Computed values

Formula & Case & Functional & Remark & Energy relative to the polar Pca21 phase [meV per formula unit] \\
\hline
ZrO2:Gd,Ce (P21/c monoclinic), Gd on 6.25% and Ce on 3.12% of cation sites, compensating vacancies on 1.56% of O sites & no applied stress, one SQS realization with cell contents Zr29Gd2CeO63 & DFT (LDA) & not checked against measurements & -15.8 \\
Pbcn HfO2 doped with Ta on 12.5% of cation sites, charge-compensated by vacancies on 3.12% of cation sites & no applied stress, one SQS realization with cell contents Hf27Ta4O64 & r2SCAN+rVV10 & not checked against measurements & 36.0 \\
tetragonal (P42/nmc) Hf0.5Zr0.5O2 with Sb on 18.8% of the cation sites and compensating vacancies on 4.69% of the O sites & stress-free, one quasi-random Hf13Zr13Sb6O61 cell & DFT-PBEsol & the same calculation in r2SCAN+rVV10 missed its lab check; the tetragonal cell is distorted, and is tetragonal only on average & -10.7 \\
Al:Hf0.5Zr0.5O2, monoclinic P21/c, with Al on 6.25% of cation sites, compensating V_O on 1.56% and uncompensated V_O on 1.56% of O sites & no applied stress, one SQS realization with cell contents Hf15Zr15Al2O62 & HSE06 on r2SCAN+rVV10 geometries & not checked against measurements & -40.6 \\
lead-doped tetragonal ZrO2 (space group P42/nmc) with Pb on 6.25% of its cation sites and compensating vacancies on 3.12% of its O sites & no applied stress, one SQS realization with cell contents Zr30Pb2O62 & DFT (LDA) & the same calculation in r2SCAN+rVV10 missed its lab check & -4.3 \\
antipolar orthorhombic (Pbca) HfO2 with Sc on 6.25% of the cation sites and Ta on 6.25% of the cation sites & stress-free, one quasi-random Hf28Sc2Ta2O64 cell & DFT (r2SCAN) & not checked against measurements & -14.2 \\
non-polar orthorhombic (Pbcn) HfO2 with Sn on 3.12% of the cation sites & stress-free, one quasi-random Hf31SnO64 cell & DFT-PBEsol & not checked against measurements & 52.0 \\
lanthanum-doped tetragonal Hf0.5Zr0.5O2 (space group P42/nmc) with La on 18.8% of its cation sites and compensating vacancies on 4.69% of its O sites & no applied stress, one SQS realization with cell contents Hf13Zr13La6O61 & DFT-PBEsol & the same calculation in r2SCAN+rVV10 missed its lab check; the polar phase is strongly distorted; the tetragonal cell is distorted, and is tetragonal only on average; nearer to cubic than to tetragonal & -69.5 \\